[HISS] C_O with an additional H near the a-SiO2/a-InGaZnO4 interface, model 2, at a depth of 6.6 Å in amorphous InGaZnO4 from interface 1 (remark: one site in one model; one charge is only metastable; the defect moves or rebonds away from this site; a nearby site is lower; a lower state of another sort isn't counted; includes a wider rearrangement of the stack; an unsure charge correction; its depth differs with its charge; the same calculation in HSE06 missed its lab check): transition level above valence band of amorphous InGaZnO4 (+4/+3) = 7.19 eV
[HSE06 hybrid DFT] Ti_Ga point defect close to the interface of amorphous Al2O3 on amorphous InGaZnO4, a-InGaZnO4 side, 0.5 Å from interface 2, site with 5 O nearest neighbors (remark: one site in one model; one charge is only metastable; the glass itself may hold the carrier): transition level above valence band of amorphous InGaZnO4 (+1/0) = 3.50 eV, transition level below conduction band of amorphous InGaZnO4 (+1/0) = -0.88 eV, transition level above valence band of amorphous Al2O3 (+1/0) = 3.37 eV, transition level below conduction band of amorphous Al2O3 (+1/0) = 2.06 eV
[TASK] Zn on Hf's site near the interface of amorphous HfO2 on amorphous InGaZnO4, 0.5 Å into the amorphous HfO2 from interface 2, at a site bonded to 8 O (remark: one site in one model; the glass itself may hold the carrier; involves a charge at which the stack's own anions bond to each other; not converged with the cell's size; the same calculation in HSE06 missed its lab check): transition level above valence band of amorphous InGaZnO4 (0/-2) = 0.79 eV